crystal, space group, theory, birefringence, refractive index
B2K3O12Ta3, P-62m, "r2SCANh, of the electrons alone, at long wavelengths", 0.049, 1.922
Ba3Mo2O9, R-3c, "HSE06, of the electrons alone, at long wavelengths", 0.033, 1.968
double perovskite La2LiNbO6, -, "HSE06, of the electrons alone, at long wavelengths", 0.045, 2.067
alpha-O5TiY2, -, "HSE06, of the electrons alone, at long wavelengths", 0.027, 1.965
InSiS3, P-31m, "r2SCAN, of the electrons alone, at long wavelengths", 0.485, 2.500
Cd4BeS5, I-4, "HSE06, of the electrons alone, at long wavelengths", 0.006, 2.280
CaFe2O4-type strontium indate, -, "r2SCAN, of the electrons alone, at long wavelengths", 0.047, 2.042
CaNi(CO3)2, R-3, "HSE06, on the structure from r2SCAN+U, of the electrons alone, at long wavelengths", 0.207, 1.704